DFT results

RPA, on RPBE's structures predicts that the (100) surface of rock-salt TiN in Fm-3m (sites: 1) has an adsorption energy of F in the RPA of -1.51 eV. RPA, on RPBE's structures gives a B19 WIr(001) slab (sites: 1) an adsorption energy of F in the RPA of -0.27 eV. RPA, on RPBE's structures predicts that the (001) surface of Zr3Ga5 in Cmcm (sites: 1) has an adsorption energy of F in the RPA of -1.82 eV. the study of adsorption in the RPA (on RPBE's orbitals and r2SCAN's structures) gives a rhombohedral MgCdO2(10-14) slab in R-3m (sites: 1) an adsorption energy of F in the RPA of 1.85 eV. the study of adsorption in the RPA (on RPBE's orbitals and r2SCAN's structures) predicts that a calcium oxide(100) slab (sites: 1) has an adsorption energy of F in the RPA of 1.16 eV. RPA, on RPBE's structures predicts that a L12 zirconium trialuminide(111) slab in Pm-3m (sites: 1) has an adsorption energy of F in the RPA of -1.06 eV. RPA, on RPBE's structures gives a rhombohedral HfTaC2(10-14) slab in R-3m (sites: 1) an adsorption energy of F in the RPA of -1.24 eV.